| crystal | symmetry | case | functional | remark | result | experimental value |
|---|---|---|---|---|---|---|
| hexagonal Na2 Nb1 S4 V1 | P6̄m2 | substitutional Hf impurity at the vanadium site, 1 in 4 | HSE06 | doubtful: the k-mesh, or the interpolation on it, may be too coarse | theoretical energy of the lowest unoccupied state relative to the highest occupied state 0.000 eV; M_tot per cell 0.500 μ_B; maximum local spin moment 0.097 μ_B | - |
| tetragonal Cl1 Nd1 Te1(001) slab | P4/nmm | 8.0 Å film | HSE06 | - | theoretical E_g 1.80 eV | - |
| cubic F6 K1 Li1 Rh1 Tl1 | F4̄3m | - | LDA | - | cell volume per atom 12.5 Å³/atom | - |
| La4AgZn3 | P4/mmm | Y substituting for La (next to 4 Ag, 6 La and 4 Zn), 1 in 16 | r2SCAN+SOC | - | DOS within ~0.4 eV of E_F 0.903 states/eV per atom | - |
| Mg4La2PtAg | Amm2 | neutral Ag vacancy, 32-atom cell | r2SCAN | - | average displacement of first-nearest-neighbor atoms away from the defect site -0.028 Å; maximum change in position of a host atom 0.129 Å | - |
| orthorhombic Cu1 Ge4 La2 Pt1(010) slab | Amm2 | 6.5 Å film | N12 | - | DOS within ~0.2 eV of E_F 0.711 states/eV per atom | - |
| monoclinic Pb5 S2 Te3 | C2/m | substitutional Se impurity at the Te site (site 1 of 2), 1 in 9 | rev-vdW-DF2 | - | theoretical largest spacing between adjacent energy levels near the Fermi level 0.577 eV; theoretical energy of the lowest unoccupied state relative to the highest occupied state 0.577 eV | - |
| aluminum diboride (AlB₂) | - | (101̄1) surface slab, about 10 Å thick, with Ti for the outermost Al | PBEsol | - | vacuum work function 4.31 eV | - |
| hexagonal Hf1 Rh6 Si4 | P6̄m2 | neutral Si monovacancy (9-fold site), 33-atom cell | HSE06 | - | DOS within ~0.4 eV of E_F 0.305 states/eV per atom | - |
| rock-salt lead(II) sulfide | - | substitutional Ru impurity at the Pb site, 1 in 16 | HSE06 | doubtful | theoretical largest spacing between adjacent energy levels near the Fermi level 0.529 eV | undoped PbS (galena, Fm-3m): band gap 0.4 eV |
| monoclinic Al1 As3 Ga4 Sb2 | Cm | neutral As monovacancy (next to 1 Al and 3 Ga), 30-atom cell, from the pure elements | r2SCAN | doubtful | E_f 3.75 eV | - |
| tetragonal Ag3 Hg2 In3 Se8 | P4̄ | - | HSE06 | - | harmonic mean of the directional hole effective masses 0.180 m_e | - |
| orthorhombic Sc1 Zn3 Zr1(001) slab | Cmcm | 8.5 Å film | HSE06 | doubtful: it includes the strain energy of another functional's geometry | γ_surf 1.65 J/m² | - |
| trigonal Au1 Pt2 Zn7(112̄0) slab | P3m1 | 6.4 Å film | HSE06 | - | vacuum work function 4.42 eV | - |
| orthorhombic Rh1 Ru3(100) slab | Imm2 | 4.0 Å film | r2SCAN+SOC | doubtful: it includes the strain energy of another functional's geometry | γ_surf 3.18 J/m² | - |
| TaNbPdS6 | Cm | - | r2SCAN+SOC | doubtful: it includes the strain energy of another functional's geometry | ΔE_f -0.99 eV/atom | - |
| orthorhombic Al1 As2 B4 P1 Sb2 | Imm2 | - | r2SCAN | - | mass per unit volume 4.901 g cm⁻³; mean nearest-neighbour (NN) spacing 2.127 Å; lattice parameter a 3.614 Å; b lattice parameter 17.98 Å; lattice parameter c 5.157 Å; average distance between P and its 2 nearest neighbours 2.013 Å | - |
| LiCuAlGaSe4 | I-4 | - | PBEsol | - | isotropic aggregate V_S 2.253 km/s; Debye temperature from elastic constants 268.5 K | - |
| monoclinic Ag4 Al5 | C2/m | substitutional Pd impurity at the Ag site (next to 5 Ag and 7 Al), 1 in 12 | r2SCAN | - | lattice parameter a 9.143 Å; b lattice parameter 3.069 Å; lattice parameter c 11.20 Å; mean dopant-site bond length (CN = 12) 2.813 Å; relative variation of the volume per atom -1.127 % | - |
| orthorhombic F1 Ga1 S1 | Pnnm | two-dimensional crystal, 4 layers | r2SCAN | - | average electron effective mass 0.32 m_e | - |
| tetragonal Ag3 P1 Se4 | I4̄2m | - | HSE06 | - | mass per unit volume 5.466 g cm⁻³; mean nearest-neighbour (NN) spacing 2.393 Å; lattice parameter a 5.978 Å; lattice parameter c 11.40 Å; average distance between Ag and its 4 nearest neighbours 2.675 Å | - |
| monoclinic H1 K1 O1(010) slab | P2₁/c | 5.9 Å film | r2SCAN | - | valence band maximum below the vacuum level 4.00 eV | - |
| Mn3CuSn2S8 | R3m | neutral Cu-on-S antisite (4-fold site), 28-atom cell | r2SCAN | doubtful: it relaxed to a cell whose proportions differ from the given one's by over 8% | DOS within ~0.4 eV of E_F 0.258 states/eV per atom; near-E_F spin polarization 49.67 %; M_tot per cell 27.85 μ_B; maximum local spin moment 4.265 μ_B | - |
| tetragonal Ag3 Ba1 In1 | I4mm | - | r2SCAN+SOC | doubtful: it includes the strain energy of another functional's geometry | ΔE_f -0.25 eV/atom | - |